compound; symmetry; system; theory; remark; isotropic HFCC of ²⁹Si [MHz]; anisotropic part b of the silicon-29 hyperfine interaction (where A∥ = a + 2b) [MHz]
diamond cubic Si; No. 227; nitrogen substitutional (N_Si), charge 0, spin 1/2, about C3v symmetry, nucleus: Si with 4 Si at 2.32 to 2.35 Å, 2.32 Å from the atom with the most spin, mean of 3 alike; HSE06; the isotropic part lacks core polarization; 9.15; -1.25
β-Si3N4; -; substitutional hafnium on the silicon site (Hf_Si), charge -1, spin 1/2, about Cs symmetry, nucleus: Si with 4 N at 1.68 to 1.78 Å, 2.9 Å from the atom with the most spin, mean of 2 alike; HSE06; the isotropic part lacks core polarization; 1.44; -6.45
4H-SiC; -; substitutional tungsten on the silicon site (W_Si), 4H polytype, charge -1, spin 3/2, on the hexagonal site of Si, about C3v symmetry, nucleus: Si with 4 C at 1.85 to 1.90 Å, 3.13 Å from the atom with the most spin, mean of 3 alike; HSE06; the isotropic part lacks core polarization; -7.75; -0.66